Relaxed structures from a DFT study of Au on Ga's site at the Ga core of the 30° Shockley partial in GaAs (F-43m)

They can include metastable forms and reference structures, such as a clean host or a free molecule. Learned potentials proposed many of the starting structures, and made any amorphous part.

The defect in the perfect supercell (As288AuGa287, charge +3, net moment 1 μB), relaxed in r2SCAN:
576
Lattice="20.8284 -19.6372 0 20.8284 19.6372 0 0 0 16.0337" pbc="T T T"
As 20.828 -17.181 0.002
Ga 23.145 -16.366 0.002
As 16.201 -13.906 0.001
As 23.141 -13.911 0.002
Ga 18.517 -13.091 0.002
Ga 25.457 -13.096 0.003
As 11.572 -10.636 0
As 18.515 -10.635 0.001
As 25.451 -10.64 0.003
Ga 13.887 -9.819 0.001
Ga 20.83 -9.817 0.002
Ga 27.767 -9.823 0.005
As 13.886 -7.363 0.001
As 20.828 -7.363 0.001
As 27.753 -7.368 0.006
Ga 9.257 -6.547 0.001
Ga 16.201 -6.546 0.001
Ga 23.141 -6.542 0.002
Ga 30.073 -6.547 0.01
As 9.257 -4.092 0.002
As 16.2 -4.09 0.001
As 23.141 -4.089 0.001
As 30.085 -4.091 0.001
As 37.024 -4.088 0.001
Ga 4.63 -3.273 0.001
Ga 11.571 -3.276 0.001
Ga 18.513 -3.272 0.001
Ga 25.454 -3.27 0.001
Ga 32.396 -3.262 0.008
As 4.628 -0.819 0.002
As 11.57 -0.819 0.002
As 18.514 -0.817 0.001
As 25.455 -0.817 0.001
As 32.398 -0.799 0.005
As 39.343 -0.815 0.002
Ga 0.005 0.002 0.002
Ga 6.943 -0.003 0.002
Ga 13.884 -0.004 0.001
Ga 20.827 0.001 0
Ga 27.767 0.002 0.001
Ga 34.716 0.005 0.004
As 6.941 2.452 0.003
As 13.884 2.454 0.002
As 20.828 2.455 0.001
As 27.77 2.456 0.001
As 34.715 2.462 0.001
Ga 9.256 3.265 0.003
Ga 16.199 3.268 -0.001
Ga 23.142 3.274 0
Ga 30.082 3.274 0.001
Ga 37.032 3.275 0.002
As 9.255 5.723 0.003
As 16.2 5.727 0
As 23.142 5.728 0.001
As 30.086 5.73 0.001
Ga 11.569 6.537 0.002
Ga 18.515 6.544 0.001
Ga 25.456 6.546 0.001
Ga 32.4 6.546 0.001
As 11.569 8.999 0.004
As 18.515 9 0.001
As 25.457 9 0.001
Ga 13.886 9.807 0.005
Ga 20.83 9.819 0.001
Ga 27.771 9.818 0.001
As 13.896 12.259 0.045
As 20.828 12.273 0
As 27.771 12.273 0.001
Ga 16.204 13.094 0
Ga 23.146 13.094 -0.001
As 23.142 15.546 0.001
Ga 18.518 16.368 0.001
Ga 19.674 -16.363 2.006
As 19.671 -13.908 2.006
As 26.612 -13.913 2.007
Ga 15.045 -13.09 2.006
Ga 21.986 -13.092 2.007
As 15.044 -10.635 2.005
As 21.984 -10.637 2.006
As 28.925 -10.64 2.008
Ga 10.415 -9.819 2.005
Ga 17.359 -9.818 2.006
Ga 24.298 -9.819 2.008
As 10.415 -7.364 2.005
As 17.358 -7.362 2.005
As 24.294 -7.365 2.007
As 31.24 -7.365 2.009
Ga 12.729 -6.547 2.005
Ga 19.672 -6.543 2.006
Ga 26.605 -6.542 2.015
Ga 33.554 -6.546 2.02
As 5.785 -4.092 2.006
As 12.728 -4.091 2.006
As 19.671 -4.089 2.006
As 26.612 -4.089 2.006
As 33.556 -4.09 2.006
Ga 8.1 -3.275 2.005
Ga 15.042 -3.274 2.005
Ga 21.984 -3.27 2.005
Ga 28.924 -3.27 2.007
Ga 35.871 -3.269 2.007
As 1.157 -0.817 2.007
As 8.099 -0.82 2.006
As 15.042 -0.818 2.006
As 21.985 -0.817 2.005
As 28.926 -0.816 2.006
As 35.872 -0.814 2.007
Ga 3.473 0 2.006
Ga 10.413 -0.005 2.006
Ga 17.356 -0.002 2.004
Ga 24.297 0.002 2.004
Ga 31.236 0.007 2.014
Ga 38.188 0.004 2.007
As 3.47 2.454 2.007
As 10.412 2.452 2.007
As 17.356 2.455 2.005
As 24.299 2.456 2.005
As 31.243 2.462 2.005
As 38.187 2.458 2.006
Ga 5.785 3.269 2.007
Ga 12.726 3.265 2.005
Ga 19.671 3.272 2.005
Ga 26.612 3.274 2.005
Ga 33.557 3.276 2.007
As 12.726 5.724 2.007
As 19.672 5.727 2.005
As 26.614 5.728 2.005
As 33.558 5.731 2.005
Ga 8.097 6.541 2.008
Ga 15.041 6.532 2.005
Ga 21.986 6.546 2.005
Ga 28.927 6.546 2.005
As 15.048 8.992 2.016
As 21.986 9 2.005
As 28.929 9 2.005
Ga 10.41 9.816 2.009
Ga 17.359 9.816 2.004
Ga 24.3 9.819 2.005
As 17.362 12.271 2.012
As 24.299 12.273 2.005
Ga 19.68 13.098 2.003
Ga 26.615 13.092 2.004
As 19.671 15.549 2.006
Ga 21.989 16.368 2.005
As 20.828 -17.181 4.01
Ga 23.143 -16.365 4.011
As 16.201 -13.907 4.01
As 23.142 -13.911 4.01
Ga 18.516 -13.09 4.01
Ga 25.455 -13.094 4.011
As 11.573 -10.635 4.009
As 18.515 -10.635 4.01
As 25.455 -10.639 4.011
Ga 13.887 -9.818 4.009
Ga 20.829 -9.817 4.011
Ga 27.767 -9.821 4.011
As 13.887 -7.363 4.01
As 20.828 -7.363 4.01
As 27.768 -7.366 4.012
Ga 9.257 -6.547 4.009
Ga 16.201 -6.545 4.009
Ga 23.14 -6.542 4.012
Ga 30.079 -6.544 4.014
As 9.256 -4.093 4.01
As 16.2 -4.09 4.01
As 23.142 -4.09 4.01
As 30.085 -4.09 4.01
As 37.029 -4.088 4.01
Ga 4.63 -3.272 4.009
Ga 11.57 -3.275 4.009
Ga 18.513 -3.272 4.009
Ga 25.454 -3.269 4.01
Ga 32.396 -3.268 4.011
As 4.628 -0.819 4.011
As 11.57 -0.82 4.01
As 18.513 -0.817 4.009
As 25.455 -0.816 4.01
As 32.4 -0.814 4.01
As 39.343 -0.816 4.01
Ga 0.001 0.002 4.011
Ga 6.942 -0.002 4.01
Ga 13.884 -0.004 4.009
Ga 20.827 0.001 4.009
Ga 27.767 0.002 4.01
Ga 34.715 0.004 4.01
As 6.941 2.452 4.011
As 13.884 2.453 4.01
As 20.828 2.455 4.009
As 27.77 2.456 4.009
As 34.715 2.458 4.01
Ga 9.255 3.269 4.011
Ga 16.197 3.266 4.008
Ga 23.142 3.274 4.009
Ga 30.082 3.275 4.011
Ga 37.03 3.276 4.01
As 9.255 5.724 4.011
As 16.201 5.724 4.011
As 23.143 5.728 4.009
As 30.087 5.729 4.009
Ga 11.568 6.541 4.011
Ga 18.514 6.543 4.008
Ga 25.456 6.546 4.009
Ga 32.401 6.547 4.01
As 11.569 8.997 4.011
As 18.516 8.999 4.011
As 25.457 9 4.009
Ga 13.882 9.814 4.012
Ga 20.831 9.819 4.008
Ga 27.771 9.818 4.009
As 13.891 12.269 4.024
As 20.829 12.273 4.01
As 27.771 12.272 4.009
Ga 16.201 13.096 4.01
Ga 23.146 13.095 4.007
As 23.142 15.547 4.01
Ga 18.516 16.369 4.01
Ga 19.673 -16.362 6.014
As 19.672 -13.908 6.013
As 26.613 -13.912 6.014
Ga 15.045 -13.089 6.013
Ga 21.986 -13.091 6.014
As 15.044 -10.634 6.014
As 21.985 -10.637 6.014
As 28.927 -10.639 6.014
Ga 10.415 -9.819 6.013
Ga 17.359 -9.817 6.013
Ga 24.298 -9.819 6.014
As 10.414 -7.364 6.014
As 17.358 -7.362 6.014
As 24.299 -7.365 6.015
As 31.24 -7.365 6.016
Ga 12.729 -6.546 6.013
Ga 19.672 -6.543 6.014
Ga 26.611 -6.543 6.014
Ga 33.548 -6.54 6.013
As 5.785 -4.092 6.014
As 12.727 -4.092 6.014
As 19.671 -4.089 6.014
As 26.613 -4.091 6.015
As 33.557 -4.088 6.014
Ga 8.099 -3.274 6.013
Ga 15.041 -3.274 6.013
Ga 21.984 -3.27 6.013
Ga 28.925 -3.27 6.013
Ga 35.871 -3.269 6.013
As 1.158 -0.816 6.014
As 8.099 -0.821 6.014
As 15.041 -0.818 6.014
As 21.984 -0.817 6.014
As 28.928 -0.817 6.014
As 35.872 -0.815 6.013
Ga 3.472 0.001 6.014
Ga 10.412 -0.003 6.014
Ga 17.355 -0.002 6.013
Ga 24.297 0.002 6.013
Ga 31.239 0.003 6.013
Ga 38.187 0.004 6.014
As 3.471 2.454 6.014
As 10.412 2.452 6.014
As 17.356 2.455 6.013
As 24.299 2.456 6.013
As 31.244 2.457 6.014
As 38.186 2.457 6.014
Ga 5.785 3.271 6.014
Ga 12.725 3.268 6.014
Ga 19.671 3.272 6.013
Ga 26.612 3.273 6.013
Ga 33.558 3.276 6.013
As 12.726 5.724 6.015
As 19.672 5.727 6.013
As 26.614 5.727 6.014
As 33.558 5.73 6.013
Ga 8.097 6.542 6.014
Ga 15.039 6.539 6.013
Ga 21.986 6.545 6.013
Ga 28.927 6.545 6.013
As 15.045 8.995 6.014
As 21.986 9 6.013
As 28.929 9 6.013
Ga 10.411 9.816 6.015
Ga 17.357 9.818 6.013
Ga 24.301 9.819 6.013
As 17.361 12.273 6.012
As 24.299 12.272 6.012
Ga 19.675 13.097 6.012
Ga 26.615 13.092 6.012
As 19.672 15.549 6.014
Ga 21.988 16.368 6.014
As 20.829 -17.181 8.017
Ga 23.144 -16.364 8.017
As 16.202 -13.907 8.017
As 23.142 -13.91 8.017
Ga 18.517 -13.089 8.017
Ga 25.456 -13.094 8.017
As 11.572 -10.636 8.018
As 18.515 -10.635 8.018
As 25.456 -10.639 8.017
Ga 13.887 -9.818 8.017
Ga 20.83 -9.817 8.017
Ga 27.768 -9.821 8.017
As 13.886 -7.363 8.018
As 20.829 -7.363 8.019
As 27.769 -7.366 8.019
Ga 9.256 -6.547 8.017
Ga 16.2 -6.545 8.018
Ga 23.142 -6.542 8.016
Ga 30.081 -6.544 8.017
As 9.256 -4.093 8.018
As 16.199 -4.09 8.018
As 23.142 -4.09 8.018
As 30.085 -4.09 8.02
As 37.029 -4.088 8.017
Ga 4.63 -3.272 8.018
Ga 11.57 -3.276 8.018
Ga 18.513 -3.272 8.018
Ga 25.454 -3.269 8.017
Ga 32.397 -3.268 8.015
As 4.629 -0.819 8.018
As 11.57 -0.82 8.018
As 18.513 -0.817 8.018
As 25.455 -0.816 8.018
As 32.4 -0.814 8.017
As 39.344 -0.815 8.017
Ga 0.002 0.003 8.017
Ga 6.943 -0.002 8.018
Ga 13.883 -0.004 8.018
Ga 20.827 0.001 8.017
Ga 27.767 0.002 8.016
Ga 34.715 0.005 8.016
As 6.942 2.453 8.018
As 13.884 2.453 8.018
As 20.828 2.455 8.018
As 27.77 2.456 8.018
As 34.716 2.459 8.017
Ga 9.255 3.269 8.017
Ga 16.197 3.266 8.018
Ga 23.142 3.274 8.017
Ga 30.082 3.274 8.015
Ga 37.031 3.276 8.017
As 9.255 5.725 8.018
As 16.201 5.724 8.016
As 23.142 5.728 8.018
As 30.086 5.729 8.018
Ga 11.568 6.541 8.017
Ga 18.514 6.543 8.017
Ga 25.456 6.546 8.017
Ga 32.4 6.547 8.016
As 11.569 8.998 8.018
As 18.516 8.998 8.016
As 25.457 9 8.018
Ga 13.882 9.814 8.016
Ga 20.831 9.819 8.017
Ga 27.771 9.818 8.017
As 13.891 12.269 8.004
As 20.832 12.273 8.014
As 27.77 12.272 8.018
Ga 16.202 13.096 8.014
Ga 23.147 13.095 8.017
As 23.143 15.547 8.018
Ga 18.516 16.369 8.017
Ga 19.675 -16.362 10.021
As 19.673 -13.907 10.021
As 26.613 -13.912 10.021
Ga 15.045 -13.09 10.02
Ga 21.988 -13.091 10.021
As 15.044 -10.635 10.022
As 21.985 -10.636 10.022
As 28.926 -10.639 10.021
Ga 10.414 -9.82 10.021
Ga 17.359 -9.817 10.021
Ga 24.3 -9.819 10.019
As 10.414 -7.364 10.022
As 17.357 -7.363 10.022
As 24.297 -7.365 10.023
As 31.244 -7.365 10.024
Ga 12.728 -6.547 10.021
Ga 19.671 -6.543 10.021
Ga 26.61 -6.541 10.015
Ga 33.559 -6.546 10.007
As 5.785 -4.092 10.022
As 12.727 -4.092 10.022
As 19.671 -4.089 10.022
As 26.612 -4.089 10.023
As 33.558 -4.09 10.023
Ga 8.1 -3.275 10.022
Ga 15.041 -3.274 10.022
Ga 21.984 -3.27 10.022
Ga 28.925 -3.27 10.02
Ga 35.872 -3.268 10.019
As 1.159 -0.816 10.021
As 8.099 -0.82 10.022
As 15.041 -0.818 10.023
As 21.984 -0.817 10.022
As 28.927 -0.816 10.022
As 35.873 -0.813 10.02
Ga 3.474 0.001 10.021
Ga 10.413 -0.005 10.022
Ga 17.355 -0.002 10.022
Ga 24.297 0.002 10.022
Ga 31.236 0.006 10.012
Ga 38.189 0.005 10.02
As 3.472 2.455 10.022
As 10.413 2.452 10.022
As 17.357 2.455 10.023
As 24.299 2.456 10.022
As 31.243 2.461 10.022
As 38.188 2.459 10.021
Ga 5.786 3.27 10.021
Ga 12.726 3.266 10.022
Ga 19.671 3.272 10.021
Ga 26.612 3.274 10.021
Ga 33.558 3.276 10.018
As 12.727 5.725 10.022
As 19.672 5.727 10.022
As 26.613 5.728 10.022
As 33.558 5.731 10.021
Ga 8.098 6.541 10.021
Ga 15.041 6.532 10.021
Ga 21.986 6.546 10.021
Ga 28.927 6.545 10.021
As 15.048 8.992 10.012
As 21.986 9 10.022
As 28.928 9 10.022
Ga 10.411 9.816 10.02
Ga 17.36 9.816 10.021
Ga 24.3 9.819 10.021
As 17.368 12.271 10.009
As 24.299 12.273 10.022
Ga 19.683 13.097 10.019
Ga 26.614 13.091 10.022
As 19.673 15.549 10.021
Ga 21.99 16.369 10.022
As 20.83 -17.18 12.026
Ga 23.147 -16.365 12.026
As 16.202 -13.906 12.025
As 23.142 -13.909 12.026
Ga 18.518 -13.09 12.025
Ga 25.458 -13.095 12.025
As 11.572 -10.636 12.026
As 18.515 -10.635 12.026
As 25.453 -10.639 12.026
Ga 13.886 -9.819 12.025
Ga 20.83 -9.817 12.025
Ga 27.769 -9.822 12.023
As 13.886 -7.364 12.026
As 20.828 -7.363 12.026
As 27.76 -7.368 12.026
Ga 9.257 -6.547 12.026
Ga 16.2 -6.546 12.026
Ga 23.141 -6.542 12.025
Ga 30.082 -6.546 12.022
As 9.256 -4.092 12.027
As 16.199 -4.09 12.026
As 23.141 -4.089 12.026
As 30.087 -4.09 12.03
As 37.026 -4.089 12.025
Ga 4.631 -3.273 12.026
Ga 11.57 -3.276 12.026
Ga 18.513 -3.272 12.026
Ga 25.454 -3.27 12.026
Ga 32.398 -3.261 12.019
As 4.628 -0.818 12.026
As 11.57 -0.819 12.027
As 18.513 -0.817 12.026
As 25.455 -0.817 12.026
As 32.398 -0.799 12.023
As 39.345 -0.814 12.025
Ga 0.007 0.003 12.025
Ga 6.944 -0.003 12.026
Ga 13.884 -0.004 12.027
Ga 20.827 0.001 12.025
Ga 27.768 0.002 12.026
Ga 34.717 0.006 12.022
As 6.942 2.453 12.026
As 13.885 2.454 12.027
As 20.828 2.455 12.026
As 27.77 2.456 12.026
As 34.716 2.463 12.025
Ga 9.257 3.266 12.026
Ga 16.198 3.268 12.027
Ga 23.141 3.274 12.025
Ga 30.082 3.274 12.025
Ga 37.033 3.276 12.024
As 9.255 5.725 12.025
As 16.2 5.727 12.027
As 23.142 5.728 12.026
As 30.085 5.729 12.026
Ga 11.57 6.538 12.026
Ga 18.515 6.544 12.026
Ga 25.456 6.546 12.025
Ga 32.4 6.545 12.025
As 11.57 9.001 12.026
As 18.515 9 12.026
As 25.456 9 12.026
Ga 13.888 9.811 12.018
Ga 20.83 9.819 12.025
Ga 27.77 9.818 12.025
As 13.901 12.263 11.988
As 20.828 12.273 12.026
As 27.771 12.273 12.026
Ga 16.207 13.091 12.015
Ga 23.145 13.094 12.026
As 23.142 15.547 12.026
Ga 18.52 16.369 12.025
Ga 19.678 -16.362 14.03
As 19.672 -13.907 14.03
As 26.609 -13.913 14.031
Ga 15.045 -13.091 14.03
Ga 21.989 -13.092 14.031
As 15.044 -10.635 14.03
As 21.984 -10.636 14.031
As 28.913 -10.647 14.031
Ga 10.414 -9.82 14.03
Ga 17.359 -9.818 14.03
Ga 24.3 -9.819 14.031
As 10.414 -7.364 14.03
As 17.357 -7.363 14.03
As 24.296 -7.364 14.031
As 31.198 -7.382 14.038
Ga 12.728 -6.547 14.03
Ga 19.671 -6.544 14.03
Ga 26.611 -6.542 14.031
Au 33.554 -6.535 14.033
As 5.785 -4.092 14.031
As 12.728 -4.091 14.031
As 19.67 -4.09 14.031
As 26.612 -4.089 14.031
As 33.556 -4.033 14.033
Ga 8.101 -3.275 14.031
Ga 15.042 -3.275 14.03
Ga 21.984 -3.271 14.03
Ga 28.926 -3.271 14.031
Ga 35.88 -3.259 14.028
As 1.157 -0.817 14.031
As 8.099 -0.819 14.031
As 15.042 -0.818 14.031
As 21.984 -0.817 14.03
As 28.926 -0.816 14.031
As 35.876 -0.797 14.03
Ga 3.475 -0.001 14.031
Ga 10.414 -0.005 14.031
Ga 17.356 -0.002 14.03
Ga 24.297 0.002 14.03
Ga 31.238 0.003 14.031
Ga 38.199 0.007 14.03
As 3.47 2.454 14.031
As 10.413 2.453 14.031
As 17.357 2.455 14.03
As 24.299 2.456 14.03
As 31.242 2.461 14.031
As 38.187 2.463 14.03
Ga 5.787 3.266 14.031
Ga 12.727 3.267 14.031
Ga 19.671 3.272 14.03
Ga 26.611 3.274 14.03
Ga 33.557 3.274 14.03
As 12.727 5.728 14.031
As 19.672 5.728 14.031
As 26.613 5.728 14.031
As 33.558 5.731 14.03
Ga 8.099 6.53 14.031
Ga 15.041 6.541 14.03
Ga 21.986 6.546 14.03
Ga 28.926 6.546 14.03
As 15.041 9.005 14.03
As 21.986 9.001 14.03
As 28.928 9.001 14.03
Ga 10.407 9.803 14.031
Ga 17.358 9.818 14.03
Ga 24.3 9.819 14.03
As 17.352 12.274 14.028
As 24.3 12.273 14.03
Ga 19.674 13.094 14.029
Ga 26.615 13.091 14.03
As 19.669 15.548 14.03
Ga 21.99 16.367 14.03
